Calculated properties

We ran HSE06 on r2SCAN+rVV10 geometries on the 180° domain wall on (100) in polar orthorhombic (Pca21) ZrO2 (with the tetragonal pattern reversed and the polar layers in register, strained across the polar axis by 0% along a and +3% along b) (remark: not checked against measurements) and found that its domain wall energy is 345.4 mJ/m² and its domain-wall migration barrier for a one-step move of the whole wall, oxygen crossing the cation plane is 22.5 mJ/m².
When the 180° DW on (21-30) in wurtzite-type Al0.750Y0.250N (IDB* domain wall, kink-to-kink distance 2½ cells, step carried by the kinks already present, one random site decoration over 216 sites) is calculated with r2SCAN+rVV10 (remark: not checked against measurements; a lower form on the path isn't counted), the domain wall energy is 223 mJ/m².